Calculated properties

In2GaAlN4 (Imm2) (+2% biaxial strain in the (001) plane) was studied in SevenNet-l3i5 (machine-learned potential), where its ΔE vs. the undeformed cell equals 5.242 meV per atom and its mean in-plane stress (negative in compression) equals 3.014 GPa.
Within SCAN, BaHfSe3 (No. 38) is found to have a reciprocal of the direction-averaged inverse hole effective mass of 0.482 m_0 and a 50th-percentile optical transition energy of 3.578 eV.